formula  symmetry  functional  remark  result
Be5Sc  P6/mmm, hexagonal  PBEsol  -  basal-plane ρe-ph at 300 K 12.29 μΩ·cm; c-axis resistivity due to electron-phonon scattering at 300 K 9.773 μΩ·cm; electron-phonon coupling strength λ 0.323; conduction-electron mean free path at 300 K 11.22 nm
NbS  P-6m2  PBEsol  doubtful  basal-plane ρe-ph at 300 K 20.13 μΩ·cm; c-axis resistivity due to electron-phonon scattering at 300 K 11.27 μΩ·cm; electron-phonon coupling strength λ 0.553